Computed values

Li3N [P6/mmm], +1% biaxial strain in the (0001) plane by DFT (PBEsol) (remark: doubtful) => mean electronic relative permittivity 5.944, long-wavelength refractive index (mean over directions) 2.438; vs experimental value: unstrained Li3N (P6/mmm): refractive index = 2.12 (at 589 nm)
Na2Nb2Se3S [P3m1] by DFT (PBEsol) (remark: doubtful) => mean electronic relative permittivity 11.95, long-wavelength refractive index (mean over directions) 3.456